DFT results

At the MACE-MPA-0 (machine-learned potential) level, KAs2 in C2/m shows a formation energy of -0.3 eV/atom. Experiment gives KAs2 (phase not stated) a formation enthalpy of -127.2 kJ/mol (298 K).
According to r2SCAN+rVV10, the (010) surface plane of GeSi5 in P2_1/m (3.9 Å film with H-terminated surfaces) has an electron affinity of 2.8 eV.